Computed values

1. CH2OH adsorbed on the (010) surface of ScSi with mixed Sc/Si termination (lattice parameters c < a < b): rev-vdW-DF2 shortest bond from adsorbate C to surface Sc 2.35 Å, shortest bond from adsorbate O to surface Sc 2.16 Å, C-H bond length within the adsorbate 1.11 Å, C-O bond length within the adsorbate 1.50 Å, O-H bond length within the adsorbate 0.97 Å
2. Al(C2H5)3I on the Al/Sc-terminated (111) surface of Al3Sc: rev-vdW-DF2 shortest bond from adsorbate C to surface Sc 2.73 Å, shortest bond from adsorbate I to surface Sc 2.97 Å, shortest bond from adsorbate I to surface Al 3.09 Å, longest Al-C bond length within the adsorbate 2.02 Å, C-C bond length within the adsorbate 1.54 Å, Al-I bond length within the adsorbate 3.04 Å